Computed values

CoTeI, 2D sheet by HSE03 -> computed energy gap between occupied and unoccupied states 0.000 eV